DFT results

Q: What does harmonic transition-state theory on rev-vdW-DF2 give for the reaction Mo((CH3)3CN)2(N(CH3)2)2* → Mo((CH3)3CN)2(CH3NCH2)(N(CH3)2)* + H* on Si-terminated tetragonal MoSi2(112) precovered with 4.8 Cl per nm² (cell cross-section 1.65 nm^2) (remark: this method missed its lab check on clean surfaces' barriers; the surface itself rearranges; the layer rearranges into a higher form than its reference, and a lower one may exist; any barrier to entering the layer is left out; may be too fast, as any rise to the separated fragments isn't counted)?
A: The decadic logarithm of the reactive sticking coefficient at 300 °C in the absence of blocking by the layer is -13.1.